Computed values

Crystal & Symmetry & System & Method & Remark & Result \\
\hline
monoclinic ZrO₂ & - & substitutional Al on the Zr site complexed with substitutional Ga on the Zr site, in the q = 0 charge state & DFT (r2SCAN) & such values missed their lab check & initial-state O 1s core-level binding energy shift relative to the pristine crystal for an atom 0.6 Å from the defect center 1.73 eV; initial-state O 1s core-level binding energy shift relative to the pristine crystal for an atom 1.1 Å from the defect center 2.16 eV; O 1s binding energy shift from the defect-free crystal in the initial-state approximation, for one atom 2.5 Å from the defect centre (lower value of 2 site types at this distance) -0.20 eV; initial-state O 1s core-level shift (CLS, binding-energy scale) from pristine bulk for one atom in the shell 2.5 Å from the defect center, higher in value of the shell's 2 site classes 0.01 eV; initial-state ΔBE(O 1s) w.r.t. perfect crystal (one atom at r = 3.0 Å from defect center, 3rd highest value of 3 site types at this r) -0.47 eV; O 1s BE(defective) − BE(pristine), initial state only, single atom, 2nd highest value of 3 kinds of site at 3.0 Å from the defect centre -0.28 eV \\
monoclinic HfO2 & P21/c & In on Hf's site next to interstitial Cu, charge +2 & DFT (r2SCAN) & such values missed their lab check & initial-state O 1s core-level binding energy shift relative to the pristine crystal for an atom 3.1 Å from the defect center 0.41 eV; initial-state O 1s core-level binding energy shift relative to the pristine crystal for an atom 3.3 Å from the defect center 0.26 eV; initial-state O 1s core-level binding energy shift relative to the pristine crystal for an atom 3.6 Å from the defect center 0.49 eV; initial-state O 1s core-level binding energy shift relative to the pristine crystal for an atom 4.1 Å from the defect center 0.53 eV; initial-state O 1s core-level binding energy shift relative to the pristine crystal for an atom 5.4 Å from the defect center 0.62 eV; initial-state O 1s core-level binding energy shift relative to the pristine crystal for an atom 5.7 Å from the defect center 0.59 eV \\
cubic Sc₂O₃ & Ia3̄ & substitutional Al on the Sc site complexed with substitutional Zr on the Sc site, charge state -1, on the Sc site with 6 O neighbors at 2.12 Å and the Sc site with 6 O neighbors at 2.08–2.16 Å & DFT (r2SCAN) & such values missed their lab check & O 1s binding energy shift from the defect-free crystal in the initial-state approximation, for one atom 3.3 Å from the defect centre (lower value of 2 site types at this distance) -0.31 eV; initial-state O 1s core-level shift (CLS, binding-energy scale) from pristine bulk for one atom in the shell 3.3 Å from the defect center, higher in value of the shell's 2 site classes -0.24 eV; initial-state O 1s core-level binding energy shift relative to the pristine crystal for an atom 3.7 Å from the defect center -0.14 eV; initial-state O 1s core-level binding energy shift relative to the pristine crystal for an atom 4.2 Å from the defect center -0.40 eV; initial-state O 1s core-level binding energy shift relative to the pristine crystal for an atom 4.7 Å from the defect center -0.40 eV \\
HfZrO₄ & Pc & substitutional La on the Hf site complexed with an O vacancy, polar o-phase, (001) planes stacked Hf/Zr/Hf/Zr, q = -3, O site with 2 × d(Hf–O) of 2.04–2.13 Å and 1 × d(Zr–O) of 2.17 Å & DFT (r2SCAN) & such values missed their lab check & O 1s binding energy shift from the defect-free crystal in the initial-state approximation, for one atom 3.1 Å from the defect centre (lower value of 2 site types at this distance) -0.71 eV; initial-state O 1s core-level shift (CLS, binding-energy scale) from pristine bulk for one atom in the shell 3.1 Å from the defect center, higher in value of the shell's 2 site classes -0.40 eV; initial-state O 1s core-level binding energy shift relative to the pristine crystal for an atom 3.3 Å from the defect center -0.55 eV; initial-state O 1s core-level binding energy shift relative to the pristine crystal for an atom 3.4 Å from the defect center -0.64 eV; initial-state O 1s core-level binding energy shift relative to the pristine crystal for an atom 3.5 Å from the defect center -0.23 eV; initial-state O 1s core-level binding energy shift relative to the pristine crystal for an atom 3.6 Å from the defect center -0.45 eV \\
α-Al₂O₃ & R3̄c & substitutional C on the Al site complexed with substitutional Ca on the Al site, in the q = 0 charge state & DFT (r2SCAN) & such values missed their lab check & initial-state O 1s core-level binding energy shift relative to the pristine crystal for an atom 3.7 Å from the defect center -1.06 eV \\
quartz-type GeO₂ & - & substitutional F on the O site complexed with a Ge vacancy, in the q = -3 charge state & DFT (r2SCAN) & such values missed their lab check; an unsure alignment & O 1s binding-energy shift from the defect-free crystal in the initial-state approximation (average of 2 atoms 2.6 Å from the defect center) -2.66 eV; initial-state O 1s core-level binding energy shift relative to the pristine crystal for an atom 3.0 Å from the defect center -2.55 eV; initial-state Ge 2p core-level binding energy shift relative to the pristine crystal for an atom 3.3 Å from the defect center -1.78 eV; Ge 2p binding energy shift from the defect-free crystal in the initial-state approximation, for one atom 3.4 Å from the defect centre (lower value of 2 site types at this distance) -2.00 eV; initial-state Ge 2p core-level shift (CLS, binding-energy scale) from pristine bulk for one atom in the shell 3.4 Å from the defect center, higher in value of the shell's 2 site classes -1.04 eV; initial-state O 1s core-level binding energy shift relative to the pristine crystal for an atom 3.7 Å from the defect center -1.19 eV \\
ZrSiO₄ & I4₁/amd & substitutional F on the O site complexed with substitutional La on the Zr site, in the q = 0 charge state & DFT (r2SCAN) & such values missed their lab check & O 1s BE(defective) − BE(pristine), initial state only, 2-atom mean for the lower-valued of 2 kinds of site at 3.5 Å from the defect centre 0.30 eV; initial-state O 1s core-level shift (CLS, binding-energy scale) from pristine bulk for one atom in the shell 3.5 Å from the defect center, higher in value of the shell's 2 site classes 0.36 eV \\
hexagonal La₂O₃ & - & substitutional Ge on the La site complexed with substitutional N on the O site, O site (4 × La, 2.37–2.45 Å), q = 0 & DFT (r2SCAN) & such values missed their lab check & initial-state O 1s core-level binding energy shift relative to the pristine crystal for an atom 2.2 Å from the defect center 0.61 eV; O 1s binding-energy shift from the defect-free crystal in the initial-state approximation (average of 2 atoms 2.4 Å from the defect center) 0.71 eV; O 1s binding-energy shift from the defect-free crystal in the initial-state approximation (average of 2 atoms 3.3 Å from the defect center) -0.35 eV; O 1s binding-energy shift from the defect-free crystal in the initial-state approximation (average of 2 atoms 3.6 Å from the defect center) 0.05 eV; initial-state O 1s core-level binding energy shift relative to the pristine crystal for an atom 4.1 Å from the defect center 0.01 eV; initial-state O 1s core-level binding energy shift relative to the pristine crystal for an atom 4.3 Å from the defect center -0.35 eV \\